Simulation summary

- PbAs2O6 (P-31m): HSE06 hybrid DFT magnetization M 0.00 μB per atom
- orthorhombic Ba5Ga2 (100) (Ibam): DFT (PBEsol) work function Φ 2.30 eV